MACE-MPA-0 (machine-learned potential) gives Ge<sub>3</sub>C (R-3m) an energy of formation of 0.52 eV/atom.

mBEEF predicts that the FeCr<sub>2</sub>Se<sub>4</sub> (1 1 0) surface (C2/m) (17.0 Å thick film) has a density of states within about 0.2 eV of the Fermi level of 0.339 states/eV per atom, a spin polarisation near the Fermi level of 34.16 % and a largest spin moment on one atom of 3.304 μB.

HSE06 gives the δ-phase Y<sub>4</sub>Zr<sub>3</sub>O<sub>12</sub> (0001) surface (8.8 Å thick film) an ionization energy of 7.74 eV.

r²SCAN+rVV10 predicts that the Sc<sub>4</sub>PtNi<sub>2</sub>Au (11-20) surface (R-3m) (6.8 Å thick film) (remark: doubtful: it includes the strain energy of another functional's geometry) has a surface energy of 1.52 J/m2.

HSE12 gives the (100) surface of Cu8Si (I4/mmm) (15.0 Å film) (remark: doubtful: it includes the strain energy of another functional's geometry) a surface energy of 1.46 J/m2.

SevenNet-0 (machine-learned potential) gives a neutral vacancy on the silver sublattice in Sc<sub>5</sub>Co<sub>2</sub>Ag (Fmmm) (vs. pure elements, 32 atoms/cell) a defect formation energy of 1.16 eV.

MACE-MPA-0 (machine-learned potential) gives a neutral vacancy on the hafnium sublattice (site 2 of 2) in Hf<sub>4</sub>ZnInN<sub>2</sub> (P-6m2) (vs. pure elements, 32 atoms/cell) a defect formation energy of 2.63 eV.

vdW-DF-C09 predicts that the Rb<sub>2</sub>PdP<sub>2</sub> (1 0 0) surface (Cmcm) (13.0 Å thick film) has an electron affinity of 1.22 eV.

r2SCAN gives the BaIrGe (1 0 0) surface (P4/nmm) (6.3 Å thick film) a mean distance to the nearest neighbour of 2.667 Å, a distance between the film's outermost nuclei of 5.484 Å and a shortest distance between two atoms of 2.417 Å.

r2SCAN gives chromium on the manganese site in MnFe<sub>7</sub> (I4/mmm) (substituted fraction x = 1/4) (remark: doubtful) a lattice constant a of 4.022 Å, a lattice constant c of 11.44 Å, a mean distance from the doped site to its 8 nearest neighbours of 2.491 Å and a change in volume per atom of 0.447 %.

r²SCAN+SOC gives Ga<sub>4</sub>AlPSb<sub>4</sub> (Imm2) (remark: doubtful: it includes the strain energy of another functional's geometry) an energy of formation of -0.27 eV/atom.

HSE12 predicts that the Ba<sub>2</sub>GeNAs (0 1 0) surface (P2<sub>1</sub>/m) (4.2 Å thick film) has an electron affinity of 2.03 eV.